First-principles data

1. V_Ga near the interface of SiO2 with the (1-100) face of GaN, 1.5 Å into the GaN from interface 2, at a site bonded to 4 N: HSE06 (remark: one site in one model; one charge is only metastable; the defect moves or rebonds away from this site; this method missed its lab check) transition level above valence band of GaN (+4/+3) -0.43 eV, transition level below conduction band of GaN (+4/+3) 3.64 eV, transition level above valence band of amorphous SiO2 (+4/+3) 0.84 eV, transition level below conduction band of amorphous SiO2 (+4/+3) 6.63 eV
2. an N vacancy near the interface of pseudomorphic Al0.5Ga0.5N on GaN(0001), 1.6 Å into the GaN from interface 1, the Ga face, (0001), of GaN against Al0.5Ga0.5N, at a site bonded to 4 Ga: HSE06 (remark: one site in one model; this method missed its lab check) transition level above valence band of GaN (+3/+1) 0.44 eV, transition level below conduction band of GaN (+3/+1) 2.77 eV, transition level above valence band of Al0.5Ga0.5N (+3/+1) 0.83 eV, transition level below conduction band of Al0.5Ga0.5N (+3/+1) 3.32 eV, transition level above valence band of GaN (+1/0) 3.11 eV, transition level below conduction band of GaN (+1/0) 0.10 eV
3. nitrogen on the oxygen site near the Al2O3/GaN(0001) interface, 4.7 Å into the amorphous Al2O3 from interface 1, the Ga face, (0001), of GaN against Al2O3, at a site bonded to 3 Al: HISS (remark: one site in one model; the same calculation in HSE06 missed its lab check) transition level above valence band of GaN (+1/0) 0.28 eV, transition level above valence band of GaN (0/-1) 1.56 eV
4. (V_N + 2H) defect near the interface of Si3N4 on the polar surfaces of GaN, 1.5 Å into the amorphous Si3N4 from interface 1, the Ga face, (0001), of GaN against Si3N4: HISS (remark: one site in one model; a metastable level in HSE06; the passivant doesn't stay bonded at the defect; the defect moves or rebonds away from this site; the same calculation in HSE06 missed its lab check) transition level above valence band of GaN (+3/+2) 2.35 eV
5. H-decorated N vacancy near the interface of Al0.25Ga0.75N grown pseudomorphically on GaN(0001), 1.0 Å into the Al0.25Ga0.75N from interface 1, the Ga face, (0001), of GaN against Al0.25Ga0.75N: TASK (remark: one site in one model; a metastable level in HSE06; the passivant doesn't stay bonded at the defect; the same calculation in HSE06 missed its lab check) transition level above valence band of GaN (+2/+1) 2.19 eV
6. near-interfacial oxygen vacancy in the HfO2/GaN(0001) system, 3.9 Å into the amorphous HfO2 from interface 2, the N face, (000-1), of GaN against HfO2, at a site bonded to 4 Hf: r2SCAN (remark: one site in one model; one charge is only metastable; the glass itself may hold the carrier; the defect moves or rebonds away from this site; a lower structure may be missing; the same calculation in HSE06 missed its lab check) transition level above valence band of GaN (+2/0) 2.95 eV